| compound | space group | method | formation energy [eV per atom] |
|---|---|---|---|
| AlGaP2 | Cm | DFT (PBEsol) | -0.29 |